Calculated properties

Within ωB97X-D3(BJ), gaseous guan⁺ (singlet, rearranged, cation of: the neutral radical of the N,N'-diisopropyl-2-dimethylamidoguanidinato ligand) is found to have a lowest Hirshfeld partial charge on any N atom of -0.17 e and a most positive nitrogen Hirshfeld atomic charge of 0.02 e.